Simulation summary

formula  case  theory  remark  result
dissociation step *CCHCHCHCCHCHC → *CCHCHCHC + *CHCHC on the (111) facet of Rh  -  optB88-vdW//rev-vdW-DF2  not checked against measurements  reaction energy (each species adsorbed separately) 0.20 eV
clean AlN(10-10)  neutral Ge atom on Al's site, 1.23 nm² cell  HSE06-D3(BJ)//r²SCAN+rVV10  r2SCAN+rVV10 missed its lab check  segregation energy from the sixth atomic layer to the top atomic layer (negative if favourable) -1.94 eV; segregation energy from the sixth atomic layer to the second atomic layer (negative if favourable) -1.04 eV; segregation energy from the sixth atomic layer to the third atomic layer (negative if favourable) -0.40 eV; segregation energy from the sixth atomic layer to the fourth atomic layer (negative if favourable) -0.45 eV
Al(N(CH3)2)2I adsorbed on Al-terminated θ-CuAl2(001)  -  RPBE//rev-vdW-DF2  the same calculation in rev-vdW-DF2 missed its lab check on binding energies  harmonic free energy of adsorption at 10 Pa (200 °C) 0.32 eV; harmonic free energy of adsorption at 10 Pa (300 °C) 0.65 eV; harmonic free energy of adsorption at 10 Pa (400 °C) 0.97 eV
SiCl3I* → SiCl2I* + Cl* on the Si-terminated C54-TiSi2(111) surface  -  RPBE//rev-vdW-DF2  -  energy of the transition state relative to the gas-phase reactant 1.05 eV